Computed values

Calculations on CoNiFeCu [#25] (1:1 superlattice) with GGA-PBEsol yield a density of 9.112 g/cc, a mean nearest-neighbor separation of 2.446 Å, a lattice constant a of 2.457 Å, a lattice parameter b of 8.041 Å, a lattice parameter c of 4.373 Å and an average distance from Cu to its 12 nearest neighbors of 2.482 Å.

With DFT-LDA, we obtain for BaPtGaSn2 [#107] a calculated VBM–CBM gap of 0.00 eV.